DFT results

When a loss peak (mostly the antisymmetric deformation of CH3 bonded to Si) in the infrared difference spectrum (after less before, reacting groups only, field normal to the surface, 20 cm-1 line width) of the step O-SiMe3* + InMe3 → O-InMe2* + SiMe4 (earlier: SiMe3(NMe2) binds at O-H and loses NMe2 as HNMe2) on (101)-oriented alpha-cristobalite SiO$_2$ with 4.9 Q3 Si-OH surface sites per nm² (cell covering 1.6 square nanometres) is calculated with r2SCAN+rVV10 (remark: such values missed their lab check in r2SCAN+rVV10; the product may have lower forms), the ω$_{harm}$ is 1465 cm^-1.